HSE12 run on BaAgCuSb₂ (barium silver copper antimonide) (space group P4/nmm, No. 129) finished: volume = 25 Å³/atom